DFT results

Calculations on a Ga atom (with a share of the trapped electrons; neighbours O at 1.98, 2.04, 2.06 and 2.09 Å; nearest metal Zn at 2.57 Å; 1.59 Å from the defect) at an O vacancy (charge 0; the missing O was bonded to 1 In, 1 Ga and 2 Zn; nearest metals Ga at 1.6 Å, Zn at 1.7 Å, In at 2.4 Å, Zn at 2.6 Å and Zn at 3.3 Å) in amorphous multicomponent oxide with In, Ga and Zn cations in a mole ratio of 1:1:4 with DFT-r2SCAN (remark: such values missed their lab check; a learned potential made the glass) yield a ⁷¹Ga QCC (C_Q) of 22.7 MHz and an EFG tensor asymmetry of 0.34.
Calculations on V_O near the interface of Al2O3 with cation-terminated In0.5Ga0.5As(001) (0.8 Å into the amorphous Al2O3 from interface 2, the lower cation-terminated (001) face of In0.5Ga0.5As against Al2O3, at a site bonded to 1 Al + 1 Ga + 1 In) with HISS (remark: one site in one model; one charge is only metastable; includes a wider rearrangement of the stack; the same calculation in HSE06 missed its lab check) yield an E(+1/0) − EV, with EV of In0.5Ga0.5As of -0.07 eV, an E(0/-1) − EV, with EV of In0.5Ga0.5As of 1.16 eV, an E(0/-2) − EV, with EV of In0.5Ga0.5As of 1.18 eV and an E(-1/-2) − EV, with EV of In0.5Ga0.5As of 1.20 eV.
With r²SCAN ΔSCF on r²SCAN+rVV10 geometries, we obtain for a surface Zn atom (bonded to 5 O; 1.2 Å below the adsorbate-free surface's top heavy atom; one of 2 alike) beside the adsorbed product of the step OH* + EtSH → SEt* + H2O on hydroxylated wurtzite ZnO(0001) surface with 5.6 OH per nm² in bridge sites (coverage = 0.92/nm2) (remark: its lab check passed, but had no case like this; the slab has an unscreened polarization field; the slab's own field lowers the top's lines by roughly 0.2 eV against the substrate's; its calibration, in a metal, may not carry over; the product may have lower forms) a Zn 2p3/2 core-level binding energy (CLBE, from the surface's pre-adsorption vacuum level, aligned to one measured peak) of 1024.22 eV.
Calculations on a H–B defect pair (H_i–B_Ga) in ZB gallium monoarsenide (most stable geometry for each charge state) with DD-r²SCAN yield a transition level ε(0/-) measured from the VBM of 0.57 eV, a pressure coefficient of ε(0/-1) − EV of -35 meV/GPa and a pressure coefficient of the (0/-1) transition level relative to the conduction band, as depth below the CBM of 148 meV/GPa.
Calculations on the gas-phase reaction Pt(Me-amd)2 + H2O → Pt(OH)(Me-amd) + HMe-amd (Me-amd: N,N'-dimethylacetamidinato) with transition-state theory on CCSD(T)//PBE0-D3(BJ) (remark: not checked against measurements; the saddle lies below the separated products; the barrier from the reactants' complex may be much higher) yield a common logarithm of the pseudo-unimolecular rate constant in s⁻¹ at 200 °C with the co-reactant at 100 Pa of -7.8, a common logarithm of the pseudo-unimolecular rate constant in s⁻¹ at 300 °C with the co-reactant at 100 Pa of -4.8 and a common logarithm of the pseudo-unimolecular rate constant in s⁻¹ at 400 °C with the co-reactant at 100 Pa of -3.6.
With ωB97X-D3(BJ), we obtain for the silylation channel of the gas-phase ZrF4 + Si2H6 reaction leading to Zr(SiH3)F3 + SiH3F an activation entropy at 298 K and 1 bar relative to the separated reactants on the singlet surface of -152.6 J/(mol K) and a ΔZPE‡ (singlet, relative to separated reactants) of 6.0 kJ mol⁻¹.
Calculations on Si at the Σ11 STGB (boundary plane (113), tilt axis [1-10]) in fcc Cu (solute in place of Cu, solute density per area 4.72 nm⁻²) with PBEsol + Landauer transport (remark: the same calculation in r2SCAN missed its lab check on pure metals' clean boundaries; may not be converged) yield an increase in resistance-area product over the clean boundary of 0.18 fΩ m², a RA of 0.245 fΩ m², a mean electron reflectance of 21.8 % and an areal Landauer conductance of 0.8887 ×10¹⁵ S/m².
Calculations on boron-doped wurtzite AlN (4.17% of cation sites) (unstressed, one Al46B2N48 SQS, +P to −P along the lowest unconstrained path located, 48 f.u. switched) with r²SCAN+rVV10 (remark: not checked against measurements) yield a ferroelectric switching barrier of 87.0 meV per formula unit.
With PBEsol ΔSCF on HSE06 geometries, we obtain for a Si atom (bonded to 1 H at 1.48 Å and 3 Si at 2.34 to 2.40 Å; 0.6 Å into the Si from the interface) in a stack of HfO2/Si(001) (remark: atoms' shifts narrowly missed their lab check; one small model of the interface; the frozen core made Si's shifts 12% too large in test molecules) a ΔBE(Si 2p) vs. the mean in the Si interior of -0.05 eV, a Si 2p BE shift due to initial-state effects, relative to the average BE inside the Si of -0.19 eV and a final-state (relaxation) component of the Si 2p chemical shift referenced to the mean peak position inside the silicon of 0.14 eV.
With r²SCAN-D4//ωB97X-D3(BJ), we obtain for the reaction TaH2Cl3(g) + e⁻ → TaHCl3(g) + H⁻(g) (remark: not checked against measurements) a thermochemical onset at 0 K of 1.93 eV.
With scalar-relativistic Hartree-Fock, we obtain for an isolated neutral Ru–Cd atom pair (zero of energy at infinitely separated atoms, lowest electronic state obtained) (remark: not checked against measurements) an interaction potential at an internuclear distance of 0.8 Å of 585.9 eV, an interaction potential at an internuclear distance of 0.9 Å of 355.8 eV, an interaction potential at an internuclear distance of 1 Å of 226.2 eV, an interaction potential at an internuclear distance of 1.1 Å of 149.2 eV, an interaction potential at an internuclear distance of 1.2 Å of 100.1 eV and an interaction potential at an internuclear distance of 1.3 Å of 67.98 eV.
Calculations on a C atom (in C12H33HfN4; bonded to 2 H, N and C; C-N 1.48 Å, C-C 1.51 Å) of reacted Hf(NEtMe)4 (turned into C12H33HfN4 (with H from the slab, on O)) on Si(100)-(2×1), with one OH and one H on each dimer, and every OH on the same side of the row (coverage 0.42 per nm²) with HSE06 ΔSCF on r²SCAN+rVV10 geometries (remark: not checked against measurements; other products may be lower) yield a carbon 1s core-electron binding energy shift (ΔCEBE) from C bonded to 2 H, N and C in gaseous tetrakis(ethylmethylamino)hafnium of -0.19 eV.
With transition-state theory on ωB97M(2)//PBE0-D3(BJ), we obtain for the gas-phase reaction Cr(hfac)3 + H2O → Cr(OH)(hfac)2 + Hhfac (hfac: hexafluoroacetylacetonato) (remark: not checked against measurements; the saddle lies below the separated products; the barrier from the reactants' complex may be much higher) a common logarithm of the pseudo-unimolecular rate constant in s⁻¹ at 200 °C with the co-reactant at 100 Pa of -8.1, a common logarithm of the pseudo-unimolecular rate constant in s⁻¹ at 300 °C with the co-reactant at 100 Pa of -6.2 and a common logarithm of the pseudo-unimolecular rate constant in s⁻¹ at 400 °C with the co-reactant at 100 Pa of -4.9.
With r²SCAN+rVV10, we obtain for the reaction O-H* + HfCl4 → O-HfCl3* + HCl at a full inhibitor layer of 3-hexyne (bound by hexyne + H* → C6H11*; 2.8 per nm²), less one molecule per cell, on Cu2O(100) surface bearing 5.6 bridging OH groups per nm², representing the native oxide of copper (supercell area of 1.43 nm²) (remark: not checked against measurements; an unconfirmed saddle; other bonds change too) an apparent activation energy relative to the separated reactants of -1.21 eV, a reaction barrier from the adsorbed state of 0.22 eV and a ΔE‡ shift of the TS level by the inhibitor (inhibited − uninhibited, best site on each) of -0.28 eV.
With rev-vdW-DF2//r²SCAN+rVV10, we obtain for the reaction HfCl4 → HfCl3* + Cl* at a full inhibitor layer of ethanol (bound by EtOH → C2H5O* + ½ H2; 5.7 per nm²) on bare Ru(0001) surface (supercell area of 1.57 nm²) (remark: not checked against measurements; the inhibitors move aside, over an unknown barrier) an energy of the adsorbed products relative to the separated reactants of -1.83 eV.
With rev-vdW-DF2, we obtain for CH3CH(CH2)CH3 on Al3Sc(111) with mixed Al/Sc termination (A = 1.16 nm²) an electron work function at a surface coverage of 3.4 nm⁻² of 3.69 eV, a Bader net charge per adsorbed species (mean) at 3.4/nm² of -0.77 e, an electron work function at a surface coverage of 4.3 nm⁻² of 3.55 eV, a Bader net charge per adsorbed species (mean) at 4.3/nm² of -0.76 e, an electron work function at a surface coverage of 5.2 nm⁻² of 3.35 eV and a Bader net charge per adsorbed species (mean) at 5.2/nm² of -0.77 e.